Simulation summary

[r2SCAN] TiAl [P4/mmm], brittle cleavage parallel to the (100) crystallographic plane, L10 phase, interplanar spacing 1.99 Å at the cut, each face terminated by both Ti and Al (remark: r2SCAN probably overstates the clean faces' magnetism): largest magnetic moment on any atom after rigid separation by 1.9 Å = 0.73 μ_B, largest magnetic moment on any atom after rigid separation by 2.6 Å = 0.75 μ_B, largest magnetic moment on any atom after rigid separation by 3.6 Å = 0.75 μ_B, largest local moment μ_max in the unrelaxed, widely separated halves = 0.75 μ_B
[r²SCAN+rVV10] one adsorbed Re atom on the bare (110) surface of NiAl, no reaction with the surface (remark: this method missed its lab check): energy required to remove the adatom from the surface to vacuum as a free atom = 4.10 eV
[RPBE//r²SCAN+rVV10] uncovered Ir(111) surface, reaction RuCp2 → C10H9Ru* + H* (dissociative adsorption), surface cell area 1.02 nm² (remark: not checked against measurements): adsorption energy before reaction (negative if bound) = 0.44 eV, ΔE_rxn from the separated reactants to the product = 0.47 eV, reaction energy at the most stable site found, from separated reactants to product = 0.68 eV
[HSE06-D3(BJ)//r²SCAN+rVV10] otherwise H-passivated Si(001)-(2 × 1) surface, reaction F* + H* → HF(g) (recombinative desorption) at facing atoms of two dimer rows (Si-F and Si-H), 2.36 nm² surface cell (remark: its k-points omit Γ, so the gap may be too wide): lowest unoccupied eigenvalue of the final-state slab (E_vac = 0, any gas-phase product removed) = -3.75 eV
[PBEsol ΔSCF on r²SCAN+rVV10 geometries] hydroxylated m-HfO2(-111) with terminal and bridging OH coverages of 2.3 and 2.3 nm⁻², N atom (in C12H30HfN3; bonded to 2 C and Hf, and to Hf of the surface; one of 2 alike) of the adsorbed product of the step O-H* + Hf(NEt2)4 → O-Hf(NEt2)3* + HNEt2, at a coverage of 0.76/nm² (remark: not checked against measurements; the product may have lower forms): N 1s CLS referenced to N bonded to 2 C and Hf in free Hf(NEt2)4 molecule = 0.27 eV
[r²SCAN ΔSCF] α-Al2O3, V(O)–Ca(Al) center, charge -1, atom: O with 3 Al at 1.79 to 1.91 Å and 1 Ca at 2.10 Å, 2.1 Å from the defect (remark: such values missed their lab check): O 1s core-level shift relative to the perfect crystal = -1.13 eV, initial-state O 1s binding-energy shift with respect to the pristine crystal = -1.20 eV, ΔE_B(O 1s) due to final-state effects (vs. the pristine host) = 0.07 eV
[ωB97M-V//ωB97X-D3(BJ)] gaseous NbF5(NCMe), name: (acetonitrile)pentafluoroniobium (remark: not checked against measurements; probably too low, as the hole spreads too widely): IP_vert = 13.46 eV
[r2SCAN] WS2, primary S recoil, 2H polytype (3 W neighbours), 150-atom box at 0 K on the r2SCAN+rVV10 lattice, knock-on velocity parallel to [-0.18 -0.82 1 0.12], 50° from head-on at a bonded neighbour, clearing the W atom 3.9 Å ahead by 0.8 Å, single 11.9 eV knock-on run (remark: not checked against measurements): maximum potential energy along the trajectory relative to the perfect crystal = 10.24 eV
[PBEsol] F diffusion along the Σ7 (321)[-111] symmetric tilt grain boundary in bcc Mo (remark: the same calculation in r2SCAN missed its lab check): energy of substitutional F relative to the lowest-energy F configuration there = 0.88 eV, relative energy of interstitial F, referenced to the most stable F state there = 0.00 eV
[r2SCAN] amorphous Ga-Zn-O with Ga:Zn = 1:1, O atom (bonded to 2 Ga and 1 Zn; to 2 Ga and 2 Zn without the defect; 1.68 Å from the defect) at an O vacancy holding one H (charge -1; as H on metal; the missing O was bonded to 1 Ga and 2 Zn; nearest metals Zn at 1.5 Å, Zn at 2.1 Å, Ga at 2.7 Å, Ga at 2.9 Å and Ga at 3.4 Å) (remark: not checked against measurements; a learned potential made the glass; metals trap two of the electrons; without the cell's charged background, about 0.2 eV higher per unit of positive charge; with the core hole its sign may differ): initial-state oxygen 1s core-electron binding energy minus its mean value in the film without defects = -0.35 eV, initial-state chemical shift of the O 1s XPS binding energy from the same atom's defect-free value = -0.45 eV
[PBE0-D3(BJ) on r²SCAN+rVV10 geometries] organosilicate glass (SiCOH) with one methyl group to three Si (modelled as Si30C10O55H30), reaction Si-O + H2S → Si-SH + H-O of one molecule with one Si-O bond, mean over 3 typical bonds (remark: barely checked against measurements; the glass is a bond-switching model; probably about 0.2 eV too low, to judge by coupled cluster on molecules; at some sites the attacked bond doesn't fully break): reaction barrier measured from the free molecule and the empty glass = 2.04 eV, transition-state energy above the molecule's lowest state beside the bond = 2.34 eV
[HISS + transition-state theory with r²SCAN prefactors] interstitial H in amorphous In-W-O with an In/W atomic ratio of 14/1, average over sites (remark: a learned potential made the glass; not checked against measurements): lg(k/s⁻¹) of the lowest-barrier H⁺ hop to a different O at 100 °C, charge state +1 = 5.3, lg(k/s⁻¹) of the lowest-barrier H⁺ hop to a different O at 250 °C, charge state +1 = 7.5, lg(k/s⁻¹) of the lowest-barrier H⁺ hop to a different O at 400 °C, charge state +1 = 8.7
[rev-vdW-DF2 + harmonic transition-state theory] diffusion of F toward the bulk at the Ni/Si-terminated NiSi(111) surface, axes b < a < c, the most weakly bound atom of an adsorbed layer of 10.4 F atoms/nm² (8 per cell), with the others left on the surface, from its most stable site on the surface to that up to 2.15 Å deep (remark: not checked against measurements; metastable, as a structure with a displaced host atom lies lower; the saddle leads to a state with another adatom moved): rate constant at 200 °C expressed as log₁₀(k/s⁻¹) = -22.0, rate constant at 300 °C expressed as log₁₀(k/s⁻¹) = -15.9, rate constant at 400 °C expressed as log₁₀(k/s⁻¹) = -11.7
[DD-r²SCAN] cubic Sc2O3 [Ia-3], Al on Sc's site, on the Sc site with 6 O neighbours at a mean 2.12 Å, net spin 0 μB at charge 0 and 1 μB at charge -1 (remark: from an extrapolated curve; such values missed their lab check): Franck–Condon shift d_FC in charge state -1, from the geometry of charge state 0 = 1.28 eV, Huang–Rhys factor S for relaxation in charge state -1 from the geometry of charge state 0 = 27
[HSE06] alpha-quartz SiO2 [P3221], Hf on Si's site next to N on O's site, in its lowest form at each charge (remark: the pair may not be bound; not checked against measurements): Ω_rel at q = 0 = 25.9 Å³
[HSE06 at r²SCAN's lattice] 4H-SiC, Si(C)–Sc(Si) center, 4H polytype, charge +4, Cs symmetry, atom: the defect's Si, with 4 C, 1 Sc and 3 Si as neighbours (remark: further local modes may be missing): Einstein frequency along the stiffest axis (all other atoms fixed) = 579 1/cm
[r²SCAN+rVV10] Ru(0001), with a quarter layer of O in hcp hollows (2×2), band of the umbrella of CH3 bonded to N (mixed with the antisymmetric deformation of CH3 bonded to N; 8 modes per cell) at the reacting site after the step Ti(NMe2)4 → Ti(NMe2)3* + NMe2*, 1.0 nm² cell (remark: not checked against measurements; the product may have lower forms): infrared band strength per cell for out-of-plane polarisation = 1.1 km/mol
[r²SCAN on r²SCAN+rVV10 geometries] bare Pt(111), C atom (bonded to O and Mo; one of 3 alike) of intact adsorbed Mo(CO)6, coverage 0.94 per nm² (remark: at best metastable, as a reacted form is lower): C Bader charge (ground state) = 0.93 e, Bader charge on C in the core-hole state, including the charge of the hole = 0.30 e, core-hole-induced increase in the adsorbate's Bader electron count (overestimates CT) = 0.91
[PBEsol on HSE06 geometries] hexagonal BN, Si(B)–Al(B) center, q = 0, S = 1/2, approximately C1 symmetry, experimental lattice: summed spin population Σρ(Al) = 0.00 electrons, summed spin population Σρ(B) = 0.13 electrons, summed spin population Σρ(N) = 0.31 electrons, summed spin population Σρ(Si) = 0.55 electrons
[r2SCAN] oxygen vacancy near the interface between Al2O3 and As-terminated In0.5Ga0.5As(001), 1.3 Å into the amorphous Al2O3 from interface 2, the lower As-terminated (001) face of In0.5Ga0.5As against Al2O3, at a site bonded to 3 Al (remark: one site in one model; one charge is only metastable; includes a wider rearrangement of the stack; not converged with the cell's size; the same calculation in HSE06 missed its lab check): thermodynamic charge transition level ε(+1/0) referenced to the In0.5Ga0.5As valence band maximum = -0.60 eV
[RPBE//r²SCAN+rVV10] H/GaN(000-1), neutral Ge atom on Ga's site, H coverage of 3/4 monolayer, surface supercell of 1.05 nm² (remark: r2SCAN+rVV10 missed its lab check; the polar slab has an unscreened field): energy change on moving the atom from the sixth to the fourth layer = -0.04 eV
[r2SCAN] amorphous In-Ga-Zn-O (In:Ga:Zn = 4:1:1), O atom (bonded to 3 In and 1 Zn; 3.24 Å from the defect) at interstitial H (charge -1; as a hydroxyl; nearest metals Zn at 2.4 Å, In at 2.7 Å, In at 3.1 Å, Ga at 3.1 Å and Ga at 3.2 Å) (remark: such values missed their lab check; a learned potential made the glass; it may ionize in a larger cell; metals trap two of the electrons, and in HSE06 such forms are almost never as stable as charge +1; includes a lasting rearrangement of the glass): NQCC C_Q for ¹⁷O = -2.45 MHz, EFG asymmetry parameter η = 0.57
[LC-ωPBE-D3(BJ)/SMD//B3LYP-D4] aqueous cleavage of the Si-O bond of SiH(CH3)2-OSiH3 (a cluster model of a silylated oxide or low-k film) by acid hydrolysis with H3O⁺, 3 extra explicit H2O, [etchant] = 1 M, associative pathway (remark: this method missed its lab check; the change with temperature is unreliable; probably too high, as the hydronium must stay beside the bond): log10(k_Eyring/s⁻¹) per bond at 80 °C with 1 mol/L etchant = -1.6, log10(k_Eyring/s⁻¹) per bond at 160 °C with 1 mol/L etchant = -0.6
[HSE06] Al_Si defect near the polar-face SiO2/4H-SiC interface, 3.2 Å into the 4H-SiC from interface 1, the Si face, (0001), of 4H-SiC against SiO2, at a site bonded to 4 C, Fermi level at the VBM of 4H-SiC, against fcc Al and Si (remark: one site in one model; a charge may be bound only by the small cell; a hybrid's energy for a metal is a doubtful reference; not checked against measurements): formation energy of the 0 charge state = 1.98 eV
[r2SCAN] Os2Al3 [I4/mmm], unsupported Ø 0.75 nm nanowire with [100] axial orientation, made, periodic Al6Os4 cell of 10 atoms, current parallel to the wire, at 300 K (remark: not checked against measurements; magnetic here, unlike the bulk, perhaps spuriously; functionals differ widely on its moments; another spin state competes; another spin state is nearly tied, and may conduct very differently): ballistic Landauer conductance = 3.93 G₀, Sharvin conductance per unit area = 0.693 ×10¹⁵ S/m², conductance per unit cross section relative to bulk in the ballistic limit = 1.30, conductivity relative to bulk at the same constant relaxation time = 0.979, majority-spin fraction of the ballistic conductance = 51 %
[HSE06 on r²SCAN geometries] amorphous In-Ga-O with In:Ga = 1:5, Ga atom (bonded to 4 O; 2.87 Å from the defect) at an O vacancy (charge 0; the missing O was bonded to 3 Ga; nearest metals Ga at 1.5 Å, Ga at 1.8 Å, Ga at 2.4 Å, Ga at 2.9 Å and In at 3.6 Å) (remark: such values missed their lab check; a learned potential made the glass): ⁷¹Ga quadrupolar coupling constant C_Q = 14.0 MHz
[HSE06 on r²SCAN geometries] amorphous In-Zn-O with In:Zn = 1:3, O atom (bonded to 3 In and 1 Zn; 3.83 Å from the defect) at interstitial H (charge +1; as a hydroxyl; nearest metals Zn at 2.3 Å, Zn at 2.4 Å, In at 2.6 Å, In at 2.8 Å and In at 2.9 Å) (remark: such values missed their lab check; a learned potential made the glass): NQCC C_Q for ¹⁷O = 2.29 MHz
[ωB97M-V/SMD//B3LYP-D4 with 12 explicit outer waters] [B(C2H4NO2)(C2H5NO2)(OH)2]⁰(aq), tetrahedral, singlet, ligand bound by 1 amine N and 1 carboxyl O, protonated at amine N; ligand, in any protonation state: glycinate: total charge on the outer waters from IAO population analysis = -0.07 e
[r²SCAN with semicore states] amorphous In-Ga-O with In:Ga = 1:1, In atom (bonded to 6 O at 2.10 to 2.24 Å), sample 6, generated by quenching, no defect introduced (remark: such values missed their lab check, which had only other elements; a learned potential made the glass): QCC C_Q for In-115 = 101 MHz
[r²SCAN+rVV10] β-Si3N4(0001) with NH2 and NH coverages of 6.0 and 6.0 nm⁻², band of the antisymmetric N-H stretch of weakly hydrogen-bonded NH2 bonded to Si (one mode per cell) at the reacting site after the step N-H* + Ru(EtCp)(dmpd) → N-Ru(EtCp)* + Hdmpd (dmpd = 2,4-dimethylpentadienyl), 1.5 nm² supercell (remark: the product may have lower forms): average bond length for the stretching mode = 1.010 Å, longitudinal Cartesian force constant between the bonded atoms = 41.9 eV/Å², HB length (H...N) = 2.22 Å
[r²SCAN+rVV10] Si0.5Ge0.5(100)-(2×1), with one Cl on each dimer atom, after adsorbing 13.1 O per nm², 1.23 nm² cell (remark: a rebuilt layer, which a real surface needn't reach; from a provisional projection; one random arrangement of the alloy): mean O-Si ICOHP for added O bonded to 2 Si = -8.74 eV, mean oxygen–silicon bond order (ICOBI) for added oxygen bound to 2 Si = 0.75
[ωB97M-V/SMD//B3LYP-D4] first transition state in the aqueous cleavage of the Sc-N bond of Sc(OH)2(H2O)-NHSc(OH)2(H2O) (a cluster model of ScN) by H2O2 (keeping its O-O bond), 3 further explicit waters, etchant at 1 mol/L, a path on which the metal first binds the new group; at this point: Sc-O forms and H transfer: WBI of the Sc–N bond to the leaving group = 0.47, intrinsic atomic orbital (IAO) charge on the Sc center = 1.40 e, IAO atomic charge on the departing N atom = -1.01 e, WBI of the forming Sc–O bond = 0.13